Calculated properties

[ωB97M-V/C-PCM//B3LYP-D4] the aqueous reaction H2O2 + Ge(SiH3)2(OSiH3)2 → H2O + Ge(SiH3)(OSiH3)3, undissociated molecules at 1 mol/L in pure water, no explicit solvent (remark: checked against only a few measurements): reaction Gibbs energy ΔrG at 25 °C = -457.9 kJ/mol
[PBE0-D3(BJ)] gas-phase reaction AlMe2(NEtMe) → AlHMe2 + MeN=CHMe: absolute value of the TS imaginary frequency = 542 cm^-1, interatomic distance between carbon and hydrogen in the transition state, for the bond that breaks = 1.780 Å, interatomic distance between aluminum and nitrogen in the transition state, for the bond that breaks = 1.977 Å, interatomic distance between aluminum and hydrogen in the transition state, for the bond that forms = 1.717 Å
[rev-vdW-DF2] WO(OH)Cl2 adsorbed on Si-terminated tetragonal WSi2(112) (remark: the surface itself rearranges): nearest-neighbour W_ads–Si_surf distance = 2.51 Å, shortest W-W bond length at the adsorbate/surface interface = 3.11 Å, nearest-neighbour Cl_ads–Si_surf distance = 2.20 Å, nearest-neighbour O_ads–Si_surf distance = 1.71 Å, nearest-neighbour O_ads–W_surf distance = 2.11 Å, maximum W-Cl bond length within the adsorbate = 2.68 Å
[r2SCAN+rVV10] α-cristobalite SiO₂(101) surface with a single-silanol density of 4.9 nm⁻², reaction O-Sn(NMe2)3* + OH → O-Sn(NMe2)2(OH)* + NMe2 (ligand's substitution by a radical; following O-H* + Sn(NMe2)4 → O-Sn(NMe2)3* + HNMe2; the grafted Sn is bonded to one O of the surface), periodic surface cell, 1.63 nm² (remark: not checked against measurements; an electron probably moves on adsorption; the surface has already gained unpaired spins): pre-reaction adsorption energy, negative when bound = -2.25 eV
[transition-state theory on optB88-vdW//r2SCAN+rVV10] amorphous Al2O3 with 7.2 OH per nm², H2 adsorbed on a full inhibitor layer of CF3COOH (bound by CF3COOH + OH* → C2O2F3* + H2O; 3.6 per nm²), 1.11 nm² cell, gas at 10 Pa (remark: r2SCAN+rVV10 missed its lab check on layers' densities and losses; one patch of a glass that a learned potential made; the slab has a lower form): log10 θeq of the intact molecule at 250 °C, neglecting reactions = -7.9
[PBEsol] interstitial H at the coincidence interface of Pnma NiSi(010) with Ta-terminated WC-type TaN(0001), 1 solute per 1.42 nm², 5:19 surface unit cell match, twist angle 7.4°, TaN strain 3.5% and -3% (remark: the same calculation in r2SCAN missed its lab check; an idealized interface, with no sites tried inside the TaN; the conductor would break within itself first): effect of solute on work of separation, per solute atom, Rice-Wang (positive = cohesion-enhancing, negative = embrittling), NiSi-side fracture surface carrying the solute = -0.14 eV
[rev-vdW-DF2] Zr(MeCp)2 adsorbed on Si-terminated ZrSi2(021) (axes c < a < b) (remark: this method missed its lab check): reaction energy of formation from solid zirconium, gaseous CH₄ and gaseous H₂ = 8.86 eV
[LAK] hexagonal Mg₂Ni in P6₂22, geometry optimized at the r²SCAN level: average Fermi velocity = 4.94 ×10⁵ m/s
[transition-state theory on optB88-vdW//r2SCAN+rVV10] clean Cu(100), reaction BuSH → SBu* + H* (by S-H scission; BuSH = butanethiol), lateral cell area 1.01 nm², under 10 Pa of gas (remark: r2SCAN+rVV10 missed its lab check on sticking probabilities): Arrhenius activation energy of the reaction from the adsorbed state at 250 °C = 0.38 eV, log10 of the surface reaction rate constant relative to the adsorbed state, k in s⁻¹, T = 250 °C = 9.5, log10 of the backward rate constant (s⁻¹) at 250 °C = 1.5, log10 of the probability of reaction per gas-surface collision at 250 °C = 0.0
[LAK on r2SCAN geometries] amorphous indium gallium oxide with an atomic In:Ga ratio of 1:5, O atom (bonded to 3 Ga at 1.85 to 1.94 Å), quenched sample no. 1, free of defects (remark: such values missed their lab check; a learned potential made the glass): ¹⁷O NMR quadrupolar coupling parameter C_Q = 4.39 MHz
[r2SCAN+rVV10] polar o-phase (Pca21) ZrO₂ (010) film with 2 layers of metal ions and vacuum on both sides, polar axis along c, 2 H₂O adsorbed on each surface per 27 Å² cell (remark: not checked against measurements): vertical distance from cation layer 1 to cation layer 2, counted from the surface and averaged over the upper and lower faces = 2.323 Å
[ωB97X-D3(BJ)] vapor-phase oxidative addition (OA) step Co(CH₂CHCH₂)(CO)₂ + HCl → CoH(CH₂CHCH₂)Cl(CO)₂ (remark: a species has a lower, rearranged form; the path may end in a higher isomer of the product): ΔSr(T = 298 K, P = 1 bar) = -153.9 J/(mol K), ΣZPE(products) − ΣZPE(reactants) = 12.0 kJ/mol
[r2SCAN+rVV10//rev-vdW-DF2] adsorbed SiHF₃ on Si/Ti-terminated Ti₅Si₃(0001) (remark: the same calculation in rev-vdW-DF2 missed its lab check on binding energies; run without spin, with rev-vdW-DF2's change with spin added; the program warned about an electronic state): ΔG_ads (harmonic approximation, 200 °C, 10 Pa) = -0.83 eV, ΔG_ads (harmonic approximation, 300 °C, 10 Pa) = -0.56 eV, ΔG_ads (harmonic approximation, 400 °C, 10 Pa) = -0.31 eV
[optB88-vdW//rev-vdW-DF2] reaction Rh(acac)(cod)* → Rh(cyclo[CH2CH2CHCHCH2CHCHCH])(acac)* + H* on Rh(211), acac: acetylacetonate, cod: 1,5-cyclooctadiene (remark: this method puts whole depositions too far uphill): ΔE of reaction with adsorbates at infinite separation = -1.24 eV
[r2SCAN] ferroelectric LN in R3c, substitutional zirconium on the lithium site: QTAIM charge of the Zr atom with the defect in the +3 charge state = 2.67 e
[optB88-vdW//r2SCAN+rVV10] clean W(110), tetrakis(dimethylamido)hafnium adsorbed on a full inhibitor layer of methoxytrimethylsilane (bound by SiMe3(OMe) → SiC4H11O* + ½ H2; 2.7 per nm²), less one molecule per cell,, simulation cell cross-section 1.48 nm² (remark: not checked against measurements; its electronic state is in doubt): adsorption energy for molecular (undissociated) adsorption, negative if favorable = -1.31 eV